Computed values

## platinum dialuminide (space group Fm-3m, #225), V_Pt–P complex, P at a site neighboring 8 Al
RPBE on rescaled r2SCAN geometries results
remark: not checked against measurements; the lowest interstitial has a host atom off its site, which may take a high barrier to reach; in the undisturbed crystal it would dissolve less, bind to vacancies much more strongly and perhaps move faster
Eb of interstitial P to the vacancy (no ZPE, Eb > 0 for attraction): 2.47 eV
P–vacancy binding energy (relative to interstitial P, positive for attraction, with r2SCAN ZPE correction): 2.47 eV